## trigonal As2Se3 (space group P-3m1)
GLLB-SC results
electron effective mass m*: 0.15 m₀
measured: As2Se3 (phase not stated): electron mass 0.36 m_e

## orthorhombic Ba2SrCaS4 (space group Cmmm)
PBEsol results
volume: 28.6 Å³/atom

## tetragonal BeAg2GeSe4 (space group I-4), Cl_{Se}, 1 in every 16 substituted
r2SCAN+D3(BJ)-ATM results
calculated largest energy gap near the Fermi level: 0.477 eV
calculated occupied-unoccupied gap: 0.477 eV

## MoRhPt (space group I4mm), neutral Rh-on-Pt antisite, 27-atom cell, from the pure elements
PBEsol results
energy of formation: 0.24 eV

## monoclinic Nb2Te3 (space group C2/m)
PBEsol results
a: 14.86 Å
length of lattice vector b: 3.637 Å
c: 10.49 Å
mass density: 8.047 g/cm^3
average distance from each atom to its closest neighbor: 2.766 Å
β angle of the conventional unit cell: 124.1 °

## orthorhombic La2ScPd4Sb3 (space group C222), K_{La}, 1 in every 6 substituted
HSE06 results
substitution energy E_sub: 2.54 eV

## Ni8InSn2 (space group Immm), (001) surface, 5.5 Å film
HSE06 results
remark: doubtful: it includes the strain energy of another functional's geometry
surface energy γ: 1.81 J m⁻²

## CdZn7SeTe7 (space group Pm), neutral Te vacancy (site 1 of 7), 32-atom cell, from the pure elements
PBEsol+D3(BJ) results
remark: doubtful: it includes the strain energy of another functional's geometry
energy of formation: 3.59 eV

## cubic TaRuCoZn (space group F-43m), neutral V_{Ru}, calculated in a cell of 32 atoms
r²SCAN results
average displacement of first-nearest-neighbor atoms away from the defect site: -0.096 Å
maximum host-atom displacement: 0.102 Å

## tetragonal Pd5AgSi (space group P4/mmm), Pt_{Pd} (12-fold site), 1 in every 20 substituted
PBEsol results
substitution energy E_sub: 0.19 eV

## BaHOCl (space group Pnma), (010) surface, 11.9 Å film
vdW-DF-cx results
remark: doubtful: it includes the strain energy of another functional's geometry
surface energy γ: 0.46 J m⁻²

## monoclinic InGa2Al2Sb5 (space group Cm), Mg_{Ga} (site 1 of 2), 1 in every 6 substituted
r²SCAN results
remark: doubtful
substitution energy E_sub: 0.12 eV